Calculations on the etch step (*Ge)2(*GeH)GeCl + HCl(g) → (*Ge)2GeCl2 + *GeH2 (HCl breaking the Ge-Ge dimer bond) on dimerized Ge(100)-(2×1) with one terminal Ge-H bond per dimer atom (1.28 nm² cell) with HSE06-D3(BJ)//r2SCAN+rVV10 (remark: its k-points omit Γ, so the gap may be too wide) yield a calculated HOMO–LUMO gap of the thin slab before the step, including surface states of 1.75 eV, an E$_{HOMO}$ (slab, before reaction, vs. vacuum) of -5.42 eV, a vacuum-referenced lowest unoccupied eigenvalue of the slab prior to the step of -3.67 eV, a calculated transition-state bandgap of the thin slab with surface states of 1.52 eV and a calculated bandgap of the thin slab with surface states in the adsorbed-product configuration of 1.81 eV.

Calculations on the reaction O-WF5* + tBuOH → O-WF4(OtBu)* + HF (co-reactant's ligand exchange; following O-H* + WF6 → O-WF5* + HF; the grafted W is bonded to one O of the surface) on α-cristobalite SiO2(101) with 4.9 single silanols per nm² (1.63 nm² cell) with HSE06-D3(BJ)//r2SCAN+rVV10 yield a calculated HOMO–LUMO gap of the thin slab before reaction (including surface states) of 4.50 eV, a pre-reaction HOMO level of the slab relative to E$_{vac}$ of -9.40 eV, a lowest unoccupied eigenvalue of the slab prior to the step (E$_{vac}$ = 0) of -4.90 eV, a calculated transition-state bandgap of the thin slab with surface states included of 4.80 eV, a calculated thin-slab band gap including surface states after the reaction and removal of any gaseous product of 5.05 eV and a highest occupied level of the slab relative to the vacuum level after the reaction and removal of any gaseous product of -9.00 eV.